Calculated properties

When YNiIn (P$\bar{6}$2m) is calculated with r²SCAN+rVV10+SOC, the density of states within about 0.2 eV of the Fermi energy is 0.745 states/eV per atom.
We ran HSE06+D3(BJ) on oxygen (O) (C2/m) and found that its calculated smallest valence-to-conduction band gap at the same k-point is 2.693 eV.
We ran GW (G0W0@PBEsol) on CsNaS (P4/nmm) and found that its calculated smallest valence-to-conduction band gap at the same k-point is 4.253 eV.
When Mn$_3$Ga$_2$Al (Cmmm) is calculated with r2SCAN, the magnetic moment per atom is 1.40 μB/atom.
When Hf4TaNbC6 (C2/m) is calculated with r2SCAN, the lowest optical phonon frequency at Γ (imaginary shown as negative) is 104.5 cm^-1.
When Ba$_3$LaY$_3$O$_9$ (R3) is calculated with r²SCAN+D3(BJ) (remark: doubtful: it includes the strain energy of another functional's geometry), the ΔE$_f$ is -3.47 eV atom⁻¹.
We ran PBEsol on In7Pb2 (P-31m) and found that its bulk modulus K is 46 GPa.
We ran PET-OMat-S+D3(BJ) (machine-learned potential) on GaIBr (C2/m) (remark: doubtful: the cell and its end members may not have kept one structure) and found that its mixing energy relative to GaI$_2$ and GaBr$_2$ in the C2/m structure is 7.083 meV/atom.
We ran r2SCAN on MgHg$_2$Se$_3$ (Cm) and found that its maximum phonon frequency at Γ (simulation cell) is 282.8 cm^-1.
When GaAl$_3$N$_2$P$_2$ (P3m1) is calculated with PBEsol (remark: without LO-TO splitting), the highest-frequency Γ mode without LO–TO splitting is 687 cm^-1.
When Ba$_2$CaSnTe$_4$ (P2/m) is calculated with MVS, the m$_h$* (harmonic average over directions) is 0.680 m_e.
We ran r²SCANh on BTe (Fmm2) and found that its calculated band-gap energy is 2.05 eV.